Calculated properties

Ru3CoAl4 (I4/mmm), (100) surface, 6.2 Å film by r²SCAN → WF 4.85 eV
Al$_{2}$Ga$_{4}$N$_{5}$P (Cm, #8), neutral N vacancy defect (site 3 of 5), 36-atom cell, chemical potentials of the pure elements by r²SCAN → E$_{f}$ 4.27 eV
IrNi$_{5}$ (Cm, #8), (010) facet, film 6.4 angstroms in thickness by PBEsol → total magnetic moment per atom 0.71 μB per atom
NbIn (I4/mmm), Tl substituting for In, 1 in 12 by HSE06 (remark: doubtful: the cells may differ in a second way, such as a distortion that only some of them made, so their differences needn't come from the stated change) → substitution energy E$_{sub}$ 0.37 eV
Sr4Zn3F14 (P-62m), O substituting for F (site 4 of 4), 1 in 28 by r²SCAN → total spin moment per cell 1 Bohr magnetons, maximum local spin moment 0.445 Bohr magnetons
Hf$_{2}$NbPd$_{9}$ (P4/mmm, #123), Ti-for-Hf substitution, 1-in-4 replacement by OFR2 (remark: doubtful: it includes the strain energy of another functional's geometry) → substitution energy E$_{sub}$ 0.73 eV
PtSc$_{6}$Se$_{5}$ (C2/m, #12), (010) facet, film 11.5 angstroms in thickness by PBEsol → surface energy 0.99 J/m²
CoFe$_{2}$ (P-6m2, #187) by r²SCAN (remark: doubtful: a missing or small moment may come from starting with too little spin, or none) → electronic DOS in a window of about ±0.2 eV centered on the Fermi energy 1.452 states/eV per atom
rhombohedral CrCl3 (R-3), sheet, 2 layers by vdW-DF-cx → total magnetic moment per atom 0.75 μB per atom
MgNi6Ga8 (R-3) by r2SCAN+rVV10 → average volume per atom 13.7 Å3/atom
Sc4HfRu (P4/mmm) by PET-OMAD-S (machine-learned potential) → single-crystal elastic constant C44 35.89 GPa, Poisson's ratio (Voigt–Reuss–Hill average) 0.313, polycrystalline P-wave velocity 4.137 km s⁻¹, transverse acoustic velocity v$_{T}$ in polycrystalline form 2.159 km s⁻¹, Θ$_{D}$ (elastic) 260.4 K
EuGe$_{4}$In$_{2}$Ir$_{4}$ (I-42m, #121) by r²SCAN → average volume per atom 19.1 Å3/atom
Al$_{3}$Co (P6$_{3}$/mmc, #194) by r²SCAN → electronic DOS in a window of about ±0.2 eV centered on the Fermi energy 0.175 states/eV per atom
AsOY (Imm2, #44) by PBEsol → average volume per atom 17.9 Å3/atom
InScZr$_{4}$ (Cmmm, #65), (010) facet, film 7.1 angstroms in thickness by WC → electronic DOS in a window of about ±0.2 eV centered on the Fermi energy 1.883 states/eV per atom
Ca$_{2}$CuFeO$_{3}$S (P4/nmm, #129), (100) facet, film 9.4 angstroms in thickness by r²SCAN → computed E$_{gap}$ 0.00 eV